DFT results

With r2SCAN+D4, we obtain for SO3 (P2_1/c) (shear strain of +6.75% between the [001] and [010] directions) a photon energy at which the absorption coefficient reaches 10 μm⁻¹ of 7.162 eV, a reflectance at 589 nm of 6.669 %, a refractive index at a wavelength of 589 nm of 1.696, an Im(ñ) at 589 nm of 0.000, a refractive index at a wavelength of 193 nm of 2.013 and an Im(ñ) at 193 nm of 0.001.

With r²SCAN, we obtain for Cu2SiSe3 (Cc) a photon energy at which the absorption coefficient reaches 10 μm⁻¹ of 1.532 eV, a reflectance at 589 nm of 30.94 %, a refractive index at a wavelength of 589 nm of 3.302, an Im(ñ) at 589 nm of 0.785, a refractive index at a wavelength of 193 nm of 2.457 and an Im(ñ) at 193 nm of 1.766.

With MN12-SX, we obtain for ScBiO4 (Cmmm) ((010) in-plane biaxial strain of +0.5%) a photon energy at which the absorption coefficient reaches 10 μm⁻¹ of 3.401 eV, a reflectance at 589 nm of 14.92 %, a refractive index at a wavelength of 589 nm of 2.259, an Im(ñ) at 589 nm of 0.001, a refractive index at a wavelength of 193 nm of 2.197 and an Im(ñ) at 193 nm of 0.517.

Calculations on LiVO3 (R-3) with r²SCAN yield a photon energy at which the absorption coefficient reaches 10 μm⁻¹ of 3.130 eV, a reflectance at 589 nm of 21.53 %, a refractive index at a wavelength of 589 nm of 2.731, an Im(ñ) at 589 nm of 0.000, a refractive index at a wavelength of 193 nm of 2.855 and an Im(ñ) at 193 nm of 1.240.

Calculations on β-MoSi2 (P6222) (-1.5% uniaxial strain along [11-20], other dimensions held) with HSE yield a photon energy at which the absorption coefficient reaches 10 μm⁻¹ of 1.729 eV, a reflectance at 589 nm of 50.14 %, a refractive index at a wavelength of 589 nm of 5.629, an Im(ñ) at 589 nm of 1.100, a refractive index at a wavelength of 193 nm of 3.290 and an Im(ñ) at 193 nm of 3.437. As measured, unstrained MoSi2 (C11b, I4/mmm) has a refractive index of 4.755 (single crystal, at 590.4 nm, along c, ellipsometry).

Calculations on orthorhombic ZnSiN2 (Pna2_1) with GGA-PBEsol yield a photon energy at which the absorption coefficient reaches 10 μm⁻¹ of 4.793 eV, a reflectance at 589 nm of 16.45 %, a refractive index at a wavelength of 589 nm of 2.365, an Im(ñ) at 589 nm of 0.000, a refractive index at a wavelength of 193 nm of 2.893 and an Im(ñ) at 193 nm of 1.296. As measured, ZnSiN2 (Pna21) has a refractive index of 2.179 (film, at 676.4 nm, in the basal plane, TE min guided mode, assumed to be n_x).

With r2SCAN+D3(BJ), we obtain for BiInS3 (Cmc2_1) a photon energy at which the absorption coefficient reaches 10 μm⁻¹ of 2.676 eV, a reflectance at 589 nm of 29.47 %, a refractive index at a wavelength of 589 nm of 3.374, an Im(ñ) at 589 nm of 0.057, a refractive index at a wavelength of 193 nm of 1.416 and an Im(ñ) at 193 nm of 1.757.

With r2SCAN+D3(BJ), we obtain for CdAs2 (I4_122) a photon energy at which the absorption coefficient reaches 10 μm⁻¹ of 1.871 eV, a reflectance at 589 nm of 43.33 %, a refractive index at a wavelength of 589 nm of 4.691, an Im(ñ) at 589 nm of 0.849, a refractive index at a wavelength of 193 nm of 1.272 and an Im(ñ) at 193 nm of 2.263.

Calculations on ordered Mg0.4Hg0.6Te (I-4m2) with TASK yield a photon energy at which the absorption coefficient reaches 10 μm⁻¹ of 2.101 eV, a reflectance at 589 nm of 27.59 %, a refractive index at a wavelength of 589 nm of 3.134, an Im(ñ) at 589 nm of 0.472, a refractive index at a wavelength of 193 nm of 2.830 and an Im(ñ) at 193 nm of 1.573.

Calculations on CdSnO3 (R-3c) (under biaxial strain of +2% in the (0001) plane, other dimensions fixed) with HSE yield a photon energy at which the absorption coefficient reaches 10 μm⁻¹ of 3.515 eV, a reflectance at 589 nm of 13.02 %, a refractive index at a wavelength of 589 nm of 2.129, an Im(ñ) at 589 nm of 0.001, a refractive index at a wavelength of 193 nm of 2.247 and an Im(ñ) at 193 nm of 0.548.

Calculations on In3GaAl2As6 (Cm) ((001) in-plane biaxial strain of +1.2%) with r²SCAN yield a photon energy at which the absorption coefficient reaches 10 μm⁻¹ of 2.063 eV, a reflectance at 589 nm of 36.57 %, a refractive index at a wavelength of 589 nm of 3.985, an Im(ñ) at 589 nm of 0.530, a refractive index at a wavelength of 193 nm of 1.246 and an Im(ñ) at 193 nm of 2.621.

Calculations on Lu2S3 (Pnma) (in the unit cell of Sb2S3) with HSE06+D3(BJ) yield a photon energy at which the absorption coefficient reaches 10 μm⁻¹ of 3.364 eV, a reflectance at 589 nm of 22.64 %, a refractive index at a wavelength of 589 nm of 2.815, a refractive index at a wavelength of 193 nm of 2.368 and an Im(ñ) at 193 nm of 2.225.

With B3PW91, we obtain for SiNH6F (R3m) (at 0.5 GPa) a photon energy at which the absorption coefficient reaches 10 μm⁻¹ of 8.562 eV, a reflectance at 589 nm of 4.197 %, a refractive index at a wavelength of 589 nm of 1.515, an Im(ñ) at 589 nm of 0.000, a refractive index at a wavelength of 193 nm of 1.670 and an Im(ñ) at 193 nm of 0.000.

Calculations on BaTaSbO6 (P312) with r²SCAN yield a photon energy at which the absorption coefficient reaches 10 μm⁻¹ of 4.545 eV, a reflectance at 589 nm of 10.76 %, a refractive index at a wavelength of 589 nm of 1.976, an Im(ñ) at 589 nm of 0.000, a refractive index at a wavelength of 193 nm of 1.885 and an Im(ñ) at 193 nm of 0.801.

With HSE, we obtain for InSnO3 (P-31m) ((0001) in-plane biaxial strain of -0.8%) a photon energy at which the absorption coefficient reaches 10 μm⁻¹ of 3.748 eV, a reflectance at 589 nm of 11.61 %, a refractive index at a wavelength of 589 nm of 2.034, an Im(ñ) at 589 nm of 0.000, a refractive index at a wavelength of 193 nm of 1.766 and an Im(ñ) at 193 nm of 0.856.

Calculations on PICl6 (P-421m) (at 8 GPa) with TASK yield a photon energy at which the absorption coefficient reaches 10 μm⁻¹ of 3.861 eV, a reflectance at 589 nm of 12.61 %, a refractive index at a wavelength of 589 nm of 2.101, an Im(ñ) at 589 nm of 0.000, a refractive index at a wavelength of 193 nm of 1.713 and an Im(ñ) at 193 nm of 0.836.

With GW (G₀W₀@PBEsol), we obtain for ordered Ba0.25Sr0.75O2 (Pmm2) (shear strain of +2.25% between the [001] and [100] directions) a photon energy at which the absorption coefficient reaches 10 μm⁻¹ of 6.744 eV, a reflectance at 589 nm of 5.593 %, a refractive index at a wavelength of 589 nm of 1.619, an Im(ñ) at 589 nm of 0.000, a refractive index at a wavelength of 193 nm of 1.795 and an Im(ñ) at 193 nm of 0.121.

Calculations on BaHfAs2O8 (P-3m1) with r²SCAN yield a photon energy at which the absorption coefficient reaches 10 μm⁻¹ of 5.795 eV, a reflectance at 589 nm of 8.058 %, a refractive index at a wavelength of 589 nm of 1.793, an Im(ñ) at 589 nm of 0.000, a refractive index at a wavelength of 193 nm of 2.362 and an Im(ñ) at 193 nm of 0.525.

With M06, we obtain for CdPb3SSe3 (Immm) (ordered Imm2 structure with 42% unlike-atom pairs) a photon energy at which the absorption coefficient reaches 10 μm⁻¹ of 2.411 eV, a reflectance at 589 nm of 38.08 %, a refractive index at a wavelength of 589 nm of 4.217, an Im(ñ) at 589 nm of 0.165, a refractive index at a wavelength of 193 nm of 0.817 and an Im(ñ) at 193 nm of 2.036.

Calculations on ordered Zn0.75Mg0.25S (Cmmm) with r²SCAN yield a photon energy at which the absorption coefficient reaches 10 μm⁻¹ of 3.217 eV, a reflectance at 589 nm of 24.90 %, a refractive index at a wavelength of 589 nm of 2.992, an Im(ñ) at 589 nm of 0.029, a refractive index at a wavelength of 193 nm of 2.149 and an Im(ñ) at 193 nm of 2.454.

Calculations on AlBiO3 (C2/m) (+2% biaxial strain in the (001) plane) with r²SCAN yield a photon energy at which the absorption coefficient reaches 10 μm⁻¹ of 3.773 eV, a reflectance at 589 nm of 16.16 %, a refractive index at a wavelength of 589 nm of 2.344, an Im(ñ) at 589 nm of 0.000, a refractive index at a wavelength of 193 nm of 2.034 and an Im(ñ) at 193 nm of 1.422.

Calculations on Mg8Si3GeO16 (Pm) with GGA-PBEsol yield a photon energy at which the absorption coefficient reaches 10 μm⁻¹ of 5.246 eV, a reflectance at 589 nm of 7.717 %, a refractive index at a wavelength of 589 nm of 1.769, an Im(ñ) at 589 nm of 0.000, a refractive index at a wavelength of 193 nm of 1.982 and an Im(ñ) at 193 nm of 0.255.

Calculations on LuScCu2O2Se2 (P4mm) (ε_[110] = -3%, uniaxial) with HSE yield a photon energy at which the absorption coefficient reaches 10 μm⁻¹ of 2.975 eV, a reflectance at 589 nm of 24.40 %, a refractive index at a wavelength of 589 nm of 2.953, an Im(ñ) at 589 nm of 0.000, a refractive index at a wavelength of 193 nm of 2.958 and an Im(ñ) at 193 nm of 1.424.

Calculations on AuCl3 (P2_1/c) with r2SCAN+D3(BJ) yield a photon energy at which the absorption coefficient reaches 10 μm⁻¹ of 1.884 eV, a reflectance at 589 nm of 28.43 %, a refractive index at a wavelength of 589 nm of 2.879, an Im(ñ) at 589 nm of 1.022, a refractive index at a wavelength of 193 nm of 1.755 and an Im(ñ) at 193 nm of 0.490.